[PET-OMAD-S (machine-learned potential)] ordered Ge1.5Si0.5C (#194): K0 = 99 GPa
[PBE] Ni4PdFe3Mn2 (#99): electronic density of states near the Fermi level (within about 0.2 eV) = 0.782 states/eV per atom, spin polarisation near the Fermi level = -50.88 %, largest atomic spin magnetic moment = 3.525 μB